rSCAN gives Ti4ZnAl11 (space group P4mm) an average DOS within approximately ±0.4 eV of the Fermi level of 0.338 states/eV per atom.
SCAN+rVV10 predicts that Cr incorporated on the Pt sublattice in Cu3Au-type PtCu3 (1 out of 8) has an electron spin polarization in an energy window around EF of 5.99 %, a total spin moment per cell of 4.6 μB and a largest atomic spin magnetic moment of 3.725 μB.
GGA-PBEsol predicts that the (10-10) surface of CaLa2Ag6 (space group P6/mmm) (21.4 Å thick film) has a surface energy γ of 1.06 J/m².
HSE gives Y3Mg2Ga (space group C2/m) a calculated bandgap energy of 0.00 eV.
mBEEF predicts that the (001) surface of VB3 (space group C2/m) (5.5 Å film) (remark: doubtful: it includes the strain energy of another functional's geometry) has a surface energy γ of 2.67 J/m².
DFT-LDA predicts that the (1 1 0) surface of VRhSb (space group F-43m) (8.5 Å thick film) has a magnetic moment per atom of 0.32 μB/atom.
DFT-LDA gives the (11-20) surface of MgCd3STe3 (space group R3m) (4.5 Å film) a calculated minimum direct band gap of 2.385 eV.
HSE predicts that the (010) surface of MgHg4SeTe4 (space group Imm2) (6.8 Å film) has a calculated bandgap energy of 1.20 eV.
GGA-PBEsol predicts that YLuH2O2S2 (space group Pm) has a heat of formation of -2.11 eV per atom.
r²SCAN gives Li incorporated on the Mg sublattice in Sr2MgSO6 (space group Fm-3m) (1 out of 4) a cell parameter a of 7.538 Å, a mean dopant–neighbour distance over the 6 closest atoms of 2.120 Å and an atomic volume change ΔΩ/Ω0 of 0.376 %.
HSE predicts that ordered Sn0.5Si0.5O2 (space group Cmmm) has a calculated widest DOS gap near the Fermi level EF of 4.250 eV and a calculated occupied-unoccupied gap of 4.250 eV.
r²SCAN predicts that Sc2AsTe (space group R-3m) has an average volume per atom of 22.9 Å³/atom.
HSE gives a (0001) thin film of La2Pt6Zn (thickness t ≈ 12 Å (ordered-cell indices), Ni substitution at the outermost Pt sites) a calculated bandgap energy of 0.00 eV.
r²SCAN predicts that the (0 1 0) surface of In2TeMoO8 (space group Cmmm) (6.9 Å thick film) has a calculated bandgap energy of 1.14 eV.
HSE gives Se incorporated on the O sublattice (site 8 of 9) in calcium metagermanate wollastonite (space group P-1) (1 out of 18) a calculated widest DOS gap near the Fermi level EF of 4.706 eV and a calculated occupied-unoccupied gap of 4.706 eV.
GGA-PBEsol predicts that Ru incorporated on the Sr sublattice in cubic perovskite strontium ferrate(IV) (space group Pm-3m) (1 out of 8) has an average DOS within approximately ±0.4 eV of the Fermi level of 0.344 states/eV per atom, an electron spin polarization in an energy window around EF of -34.03 %, a total spin moment per cell of 26.04 μB and a largest atomic spin magnetic moment of 2.697 μB.
MACE-MPA-0 (machine-learned potential) predicts that Co8AlB3 (space group P422) has a Hill-averaged shear modulus GH of 87.56 GPa, an E_Hill of 232.0 GPa, an ω_max(Γ) of the simulation cell of 653.6 cm⁻¹, an E_mix (ref. Co2B and Co2Al, both I4/mcm) of 54.49 meV atom⁻¹, an isotropic Poisson ratio (VRH) of 0.325 and a longitudinal sound velocity vl (polycrystalline) of 6.605 km s⁻¹.
r²SCAN gives Zn5Cd3S2Se4Te2 (space group Cm) an average volume per atom of 25.5 Å³/atom.
optB88-vdW predicts that ScCo2Mg (space group Cmcm) has an average DOS within approximately ±0.4 eV of the Fermi level of 0.943 states/eV per atom.
GGA-PBEsol predicts that the (1 1 0) surface of Mn8Si (space group I4/mmm) (15.6 Å thick film) (remark: doubtful) has an average distance from each atom to its closest neighbor of 2.387 Å, a distance between the top and bottom atomic planes of the slab of 14.22 Å and a minimum nearest-neighbour distance of 2.346 Å.
HSE predicts that stannite copper zinc germanium sulfide has a calculated widest DOS gap near the Fermi level EF of 1.712 eV and a calculated occupied-unoccupied gap of 1.712 eV. In experiments on Cu2ZnGeS4 (I-42m), the band gap is 2.25 eV (stannite, 300 K, direct).
r²SCAN gives Sr2ZrPbO6 (space group R3) (remark: doubtful) an electron band mass of 0.47 m₀.
GGA-PBEsol gives Mg3Hf2 (space group R-3m) an average DOS within approximately ±0.4 eV of the Fermi level of 0.653 states/eV per atom.
HSEsol gives AgMnTiS4 (space group Imma) a largest atomic spin magnetic moment of 3.815 μB.